Fr3Ca2At2Br5 [I4/mmm] / r2SCAN+rVV10 / field gradient Vzz (Ca): 0.124 ×10²¹ V/m² / field gradient's asymmetry (Ca): 0.00 / quadrupole coupling size (Ca): 0.123 MHz / highest NQR line (Ca): 0.026 MHz / field gradient Vzz (At): 16.2 ×10²¹ V/m² / field gradient's asymmetry (At): 0.00
LaAlMoO6 [P312] / DFT (r2SCAN) / field gradient Vzz (O): 2.24 ×10²¹ V/m² / field gradient's asymmetry (O): 0.33 / quadrupole coupling size (O): 1.39 MHz / highest NQR line (O): 0.408 MHz
Ac4ThP5 [I4/m] / r2SCAN+rVV10 / field gradient Vzz (Ac): 7.45 ×10²¹ V/m² / field gradient's asymmetry (Ac): 0.09 / field gradient Vzz (Th): 17.2 ×10²¹ V/m² / field gradient's asymmetry (Th): 0.00 / quadrupole coupling size (Th): 1292 MHz / highest NQR line (Th): 388 MHz
AgInO(SeO4) [C2/c] / DFT (r2SCAN) / field gradient Vzz (Ag): -10.6 ×10²¹ V/m² / field gradient's asymmetry (Ag): 0.49 / field gradient Vzz (In): -30.9 ×10²¹ V/m² / field gradient's asymmetry (In): 0.07 / quadrupole coupling size (In): 576 MHz / highest NQR line (In): 96.0 MHz
Ba5Au2O2 [C2/m] / r2SCAN+rVV10 / field gradient Vzz (O): -0.76 ×10²¹ V/m² / field gradient's asymmetry (O): 0.12 / quadrupole coupling size (O): 0.469 MHz / highest NQR line (O): 0.140 MHz
Ba5PtAs2O [Cmc21] / r2SCAN+rVV10 / field gradient Vzz (O): 1.61 ×10²¹ V/m² / field gradient's asymmetry (O): 0.83 / quadrupole coupling size (O): 0.999 MHz / highest NQR line (O): 0.272 MHz
Mg4Au2Ga [R-3m] / DFT (r2SCAN) / field gradient Vzz (Ga): 1.30 ×10²¹ V/m² / field gradient's asymmetry (Ga): 0.00 / quadrupole coupling size (Ga): 5.36 MHz / highest NQR line (Ga): 2.68 MHz
Ag7S2ClF2 [Imm2] / DFT (r2SCAN) / field gradient Vzz (S): -2.92 ×10²¹ V/m² / field gradient's asymmetry (S): 0.18 / quadrupole coupling size (S): 4.91 MHz / highest NQR line (S): 2.47 MHz / field gradient Vzz (Cl): 0.81 ×10²¹ V/m² / field gradient's asymmetry (Cl): 0.19
MgPd2P [Pnma] / DFT (r2SCAN) / field gradient Vzz (Mg): 1.12 ×10²¹ V/m² / field gradient's asymmetry (Mg): 0.27 / quadrupole coupling size (Mg): 5.40 MHz / highest NQR line (Mg): 1.60 MHz / field gradient Vzz (P): 2.04 ×10²¹ V/m² / field gradient's asymmetry (P): 0.83
GaCl2F [Pnna] / r2SCAN+rVV10 / field gradient Vzz (Ga): -12.6 ×10²¹ V/m² / field gradient's asymmetry (Ga): 0.63 / quadrupole coupling size (Ga): 52.1 MHz / highest NQR line (Ga): 27.7 MHz / field gradient Vzz (Cl): 21.8 ×10²¹ V/m² / field gradient's asymmetry (Cl): 0.03
Ba3Cu4Zn2 [C2/m] / DFT (r2SCAN) / field gradient Vzz (Zn): 6.38 ×10²¹ V/m² / field gradient's asymmetry (Zn): 0.31 / quadrupole coupling size (Zn): 18.8 MHz / highest NQR line (Zn): 5.55 MHz
TiNiRhSn [I-4m2] / DFT (r2SCAN) / field gradient Vzz (Ti): 1.05 ×10²¹ V/m² / field gradient's asymmetry (Ti): 0.00 / quadrupole coupling size (Ti): 6.25 MHz / highest NQR line (Ti): 1.34 MHz / field gradient Vzz (Ni): -4.22 ×10²¹ V/m² / field gradient's asymmetry (Ni): 0.00
LiTlThTe3 [Cmcm] / r2SCAN+rVV10 / field gradient Vzz (Li): -0.04 ×10²¹ V/m² / field gradient's asymmetry (Li): 0.26 / quadrupole coupling size (Li): 0.039 MHz / highest NQR line (Li): 0.020 MHz / field gradient Vzz (Tl): 5.65 ×10²¹ V/m² / field gradient's asymmetry (Tl): 0.57
HgCd3Se4 [P-43m] / r2SCAN+rVV10 / field gradient Vzz (Hg): 0.00 ×10²¹ V/m² / field gradient Vzz (Cd): -0.40 ×10²¹ V/m² / field gradient's asymmetry (Cd): 0.00 / field gradient Vzz (Se): 5.46 ×10²¹ V/m² / field gradient's asymmetry (Se): 0.00
Pd8B2Sb [C2/m] / DFT (r2SCAN) / field gradient Vzz (B): 0.29 ×10²¹ V/m² / field gradient's asymmetry (B): 0.37 / quadrupole coupling size (B): 0.282 MHz / highest NQR line (B): 0.144 MHz / field gradient Vzz (Sb): 7.88 ×10²¹ V/m² / field gradient's asymmetry (Sb): 0.72
Ba3CoO4 [C2/c] / r2SCAN+U / field gradient Vzz (Co): 6.26 ×10²¹ V/m² / field gradient's asymmetry (Co): 0.19 / quadrupole coupling size (Co): 63.5 MHz / highest NQR line (Co): 13.6 MHz
AgSnIrS3 [Cmcm] / DFT (r2SCAN) / field gradient Vzz (Ag): 10.6 ×10²¹ V/m² / field gradient's asymmetry (Ag): 0.94 / field gradient Vzz (Sn): -22.3 ×10²¹ V/m² / field gradient's asymmetry (Sn): 0.14
RbK2BiCl6 [R3] / r2SCAN+rVV10 / field gradient Vzz (Rb): 1.74 ×10²¹ V/m² / field gradient's asymmetry (Rb): 0.00 / quadrupole coupling size (Rb): 5.61 MHz / highest NQR line (Rb): 2.81 MHz / field gradient Vzz (Bi): -1.02 ×10²¹ V/m² / field gradient's asymmetry (Bi): 0.00
Cr2VTe4 [Cm] / DFT (r2SCAN) / field gradient Vzz (V): -1.23 ×10²¹ V/m² / field gradient's asymmetry (V): 0.79 / quadrupole coupling size (V): 1.55 MHz / highest NQR line (V): 0.310 MHz
Ti5Rh6Zn [Immm] / DFT (r2SCAN) / field gradient Vzz (Zn): 0.17 ×10²¹ V/m² / field gradient's asymmetry (Zn): 0.27 / quadrupole coupling size (Zn): 0.496 MHz / highest NQR line (Zn): 0.147 MHz
CeMnNi4 [F-43m] / DFT (r2SCAN) / field gradient Vzz (Ce): 0.00 ×10²¹ V/m² / field gradient Vzz (Mn): 0.00 ×10²¹ V/m² / field gradient Vzz (Ni): -3.42 ×10²¹ V/m² / field gradient's asymmetry (Ni): 0.00 / quadrupole coupling size (Ni): 13.4 MHz / highest NQR line (Ni): 6.70 MHz
C8H8O4F2 [P-1] / r2SCAN+rVV10 / field gradient Vzz (F): 27.2 ×10²¹ V/m² / field gradient's asymmetry (F): 0.22
C8H3F2MnO5 [P2_1/c] / r2SCAN+rVV10 / field gradient Vzz (Mn): -2.63 ×10²¹ V/m² / field gradient's asymmetry (Mn): 0.40 / quadrupole coupling size (Mn): 21.0 MHz / highest NQR line (Mn): 6.12 MHz
V2Co3Ni3 [Pmmm] / DFT (r2SCAN) / field gradient Vzz (V): 0.17 ×10²¹ V/m² / field gradient's asymmetry (V): 0.14 / quadrupole coupling size (V): 0.216 MHz / highest NQR line (V): 0.046 MHz
Tl2CdMnCl6 [R-3] / r2SCAN+U+rVV10 / field gradient Vzz (Tl): 5.06 ×10²¹ V/m² / field gradient's asymmetry (Tl): 0.01 / field gradient Vzz (Cd): 1.14 ×10²¹ V/m² / field gradient's asymmetry (Cd): 0.04 / field gradient Vzz (Mn): 0.41 ×10²¹ V/m² / field gradient's asymmetry (Mn): 0.02
ScIn2S4 [Imma] / DFT (r2SCAN) / field gradient Vzz (Sc): -1.09 ×10²¹ V/m² / field gradient's asymmetry (Sc): 0.07 / quadrupole coupling size (Sc): 5.78 MHz / highest NQR line (Sc): 1.24 MHz
Sr6Ca2Mn3Fe5O24 [P2] / r2SCAN+U / field gradient Vzz (Ca): -1.06 ×10²¹ V/m² / field gradient's asymmetry (Ca): 0.06 / quadrupole coupling size (Ca): 1.04 MHz / highest NQR line (Ca): 0.224 MHz
C2H3AgN4 [C2/c] / r2SCAN+rVV10 / field gradient Vzz (Ag): 20.0 ×10²¹ V/m² / field gradient's asymmetry (Ag): 0.25
C17H13AgClN3S [P-1] / r2SCAN+rVV10 / field gradient Vzz (Cl): 8.43 ×10²¹ V/m² / field gradient's asymmetry (Cl): 0.42 / quadrupole coupling size (Cl): 16.6 MHz / highest NQR line (Cl): 8.56 MHz
La3Y5S8 [R-3m] / DFT (r2SCAN) / field gradient Vzz (La): -2.28 ×10²¹ V/m² / field gradient's asymmetry (La): 0.57 / quadrupole coupling size (La): 11.3 MHz / highest NQR line (La): 2.35 MHz
MnFeAl2 [P4/mmm] / DFT (r2SCAN) / field gradient Vzz (Al): -0.88 ×10²¹ V/m² / field gradient's asymmetry (Al): 0.14 / quadrupole coupling size (Al): 3.11 MHz / highest NQR line (Al): 0.929 MHz
Mn2InGaO6 [R3] / r2SCAN+U / field gradient Vzz (In): 5.33 ×10²¹ V/m² / field gradient's asymmetry (In): 0.00 / quadrupole coupling size (In): 99.5 MHz / highest NQR line (In): 16.6 MHz / field gradient Vzz (Ga): 2.28 ×10²¹ V/m² / field gradient's asymmetry (Ga): 0.00